cubic boron nitride, under uniaxial strain of -3% in the [110] direction / PBEsol / density: 3.596 g/cm³ / mean distance to the nearest neighbour: 1.537 Å / shortest distance from N to its first shell of neighbours: 1.537 Å / longest distance from N to its first shell of neighbours: 1.563 Å / mean transverse strain: 0.328 %; vs expt.: unstrained BN (zincblende, F-43m): density = 3.49 g/cm³ (ceramic, sintered compact)
potassium fluoride (KF) [#225], biaxial ε∥ = +3%, (001) plane / PBEsol / density: 2.459 g/cm³ / mean distance to the nearest neighbour: 2.624 Å / shortest distance from F to its first shell of neighbours: 2.624 Å / longest distance from F to its first shell of neighbours: 2.734 Å / strain normal to the (001) plane: -1.170 %; vs expt.: unstrained KF (NaCl type, Fm-3m): density = 2.48 g/cm³ (293 K)
cubic zinc(II) selenide, biaxial ε∥ = +2%, (001) plane / PBEsol / density: 5.293 g/cm³ / mean distance to the nearest neighbour: 2.451 Å / shortest distance from Zn to its first shell of neighbours: 2.451 Å / longest distance from Zn to its first shell of neighbours: 2.451 Å / strain normal to the (001) plane: -2.439 %; vs expt.: unstrained ZnSe (cubic, F-43m): density = 5.264 g/cm³ (single crystal, 300 K)
antifluorite sodium selenide / PBEsol / density: 2.662 g/cm³ / mean distance to the nearest neighbour: 2.936 Å / lattice constant a: 6.780 Å / mean distance from the Se site to its 8 nearest neighbours: 2.936 Å; vs expt.: density = 2.62 g/cm³ (298 K), a = 6.81 Å (fluorite, X-ray diffraction)
Nb2YLaO8 [#5] / PBEsol / density: 5.854 g/cm³ / mean distance to the nearest neighbour: 1.963 Å / lattice constant a: 7.112 Å / lattice constant b: 11.15 Å / lattice constant c: 5.107 Å / β of the conventional cell: 130.6 °
Ag3Sr [#221] / PBEsol / density: 7.743 g/cm³ / mean distance to the nearest neighbour: 3.147 Å / lattice constant a: 4.451 Å / mean distance from Sr to its 12 nearest neighbours: 3.147 Å / mean distance from Ag to its 12 nearest neighbours: 3.147 Å
dolomite (MgCaC2O6) / PBEsol / density: 2.882 g/cm³ / mean distance to the nearest neighbour: 1.480 Å / lattice constant a: 4.818 Å / lattice constant c: 15.85 Å / mean distance from Ca to its 6 nearest neighbours: 2.369 Å / mean distance from Mg to its 6 nearest neighbours: 2.080 Å; vs expt.: density = 2.85 g/cm³ (dolomite, specific gravity), a = 4.808, c = 16.01 Å (dolomite, hexagonal axes)
WTa [#129], superlattice with a 4 + 4 repeat / PBEsol / density: 18.28 g/cm³ / mean distance to the nearest neighbour: 2.766 Å / lattice constant a: 3.197 Å / lattice constant c: 12.97 Å / mean distance from W to its 8 nearest neighbours: 2.752 Å / mean distance from Ta to its 8 nearest neighbours: 2.813 Å
SnCu2In [#187] / PBEsol / density: 8.265 g/cm³ / mean distance to the nearest neighbour: 2.584 Å / lattice constant a: 4.083 Å / lattice constant c: 5.017 Å / mean distance from the In site to its 6 nearest neighbours: 2.673 Å
MoNb3N4 [#187] / PBEsol / density: 8.692 g/cm³ / mean distance to the nearest neighbour: 2.175 Å / lattice constant a: 2.944 Å / lattice constant c: 10.96 Å / mean distance from the Mo site to its 6 nearest neighbours: 2.156 Å
W5Nb3 [R32] / PBEsol / density: 14.99 g/cm³ / mean distance to the nearest neighbour: 2.620 Å / lattice constant a: 7.216 Å / lattice constant c: 8.830 Å / mean distance from the Nb site to its 14 nearest neighbours: 2.965 Å
fluorite-type strontium chloride, biaxial ε∥ = +3%, (001) plane / PBEsol / density: 3.066 g/cm³ / mean distance to the nearest neighbour: 3.034 Å / shortest distance from Cl to its first shell of neighbours: 3.034 Å / longest distance from Cl to its first shell of neighbours: 3.034 Å / strain normal to the (001) plane: -1.561 %; vs expt.: unstrained SrCl2 (fluorite, Fm-3m): density = 3.052 g/cm³ (300 K, X-ray density)
MoNbTaC2 [#160] / PBEsol / density: 10.76 g/cm³ / mean distance to the nearest neighbour: 2.145 Å / lattice constant a: 3.095 Å / lattice constant c: 21.99 Å / mean distance from the Nb site to its 6 nearest neighbours: 2.233 Å
Li3NaI4 [#221] / PBEsol / density: 4.127 g/cm³ / mean distance to the nearest neighbour: 3.027 Å / lattice constant a: 6.054 Å / mean distance from Na to its 6 nearest neighbours: 3.027 Å / mean distance from Li to its 6 nearest neighbours: 3.027 Å
pyrite FeS2 [Pa-3] / PBEsol / density: 5.268 g/cm³ / mean distance to the nearest neighbour: 2.191 Å / lattice constant a: 5.328 Å / mean distance from the Fe site to its 6 nearest neighbours: 2.221 Å; vs expt.: density = 4.9 g/cm³ (pyrite), a = 5.415 Å (pyrite)
layered RhLiO2 [#166] / r2SCAN / density: 6.273 g/cm³ / mean distance to the nearest neighbour: 2.088 Å / lattice constant a: 3.042 Å / lattice constant c: 14.05 Å / mean distance from the Li site to its 6 nearest neighbours: 2.161 Å; vs expt.: a = 3.02, c = 14.3 Å (CsCl2I type)
vacancy-ordered double perovskite cesium hexachlorotitanate, biaxial ε∥ = -0.8%, (001) plane / r2SCAN / density: 3.212 g/cm³ / mean distance to the nearest neighbour: 2.637 Å / shortest distance from Cl to its first shell of neighbours: 2.354 Å / longest distance from Cl to its first shell of neighbours: 2.359 Å / strain normal to the (001) plane: 0.801 %; vs expt.: unstrained Cs2TiCl6 (Fm-3m): density = 3.28 g/cm³ (298 K)
rock-salt titanium mononitride / PBEsol / density: 5.522 g/cm³ / mean distance to the nearest neighbour: 2.103 Å / lattice constant a: 4.206 Å / mean distance from the Ti site to its 6 nearest neighbours: 2.103 Å; vs expt.: density = 5.3 g/cm³, a = 4.246 Å (fcc)
NbSiC2 [#156] / PBEsol / density: 4.950 g/cm³ / mean distance to the nearest neighbour: 1.952 Å / lattice constant a: 3.195 Å / lattice constant c: 5.503 Å / mean distance from the Nb site to its 4 nearest neighbours: 2.076 Å
AlAu2Hf [#225] / PBEsol / density: 14.29 g/cm³ / mean distance to the nearest neighbour: 2.828 Å / lattice constant a: 6.532 Å / mean distance from the Al site to its 8 nearest neighbours: 2.828 Å; vs expt.: a = 6.55 Å (Cu2AlMn type, from two-phase alloy of this nominal composition, X-ray powder diffraction)
CsCl-type CdCa / PBEsol / density: 4.728 g/cm³ / mean distance to the nearest neighbour: 3.264 Å / lattice constant a: 3.769 Å / mean distance from the Cd site to its 8 nearest neighbours: 3.264 Å; vs expt.: a = 3.83 Å (bcc)
LN (LiNbO3) [#173] / PBEsol / density: 4.976 g/cm³ / mean distance to the nearest neighbour: 1.926 Å / lattice constant a: 4.980 Å / lattice constant c: 4.594 Å / mean distance from the Nb site to its 3 nearest neighbours: 1.898 Å; vs expt.: LiNbO3 (trigonal, R3c): density = 4.64 g/cm³ (X-ray density)
Sc4SbP3 [#221] / PBEsol / density: 4.149 g/cm³ / mean distance to the nearest neighbour: 2.703 Å / lattice constant a: 5.405 Å / mean distance from Sb to its 6 nearest neighbours: 2.703 Å / mean distance from P to its 6 nearest neighbours: 2.703 Å
titanium dibromide (TiBr2) [#225] / PBEsol / density: 4.989 g/cm³ / mean distance to the nearest neighbour: 2.821 Å / lattice constant a: 6.515 Å / mean distance from the Br site to its 4 nearest neighbours: 2.821 Å; vs expt.: TiBr2 (CdI2 type, P-3m1): density = 4.66 g/cm³ (X-ray diffraction)